{"compound": "(110)-oriented B2 CsI surface", "system": "9.6 Å thick layer", "method": "rSCAN", "remark": "doubtful: it includes the strain energy of another functional's geometry", "surface energy [J/m²]": 0.1}
{"compound": "Sn4S5Te3", "space_group": "No. 6", "method": "r2SCAN+rVV10", "computed band gap [eV]": 0.0}
{"compound": "ZnSiN2", "space_group": "No. 160", "system": "Ga at the Zn position, 1 of 7 replaced", "method": "MACE-MPA-0+D3(BJ) (machine-learned potential)", "substitution energy [eV]": -0.6}
{"compound": "NbWSe4", "space_group": "P-6m2", "system": "under -2.4% of biaxial strain in the (0001) plane", "method": "PBE+D3(BJ)", "density of states within about 0.4 eV of the Fermi level [states/eV per atom]": 0.424}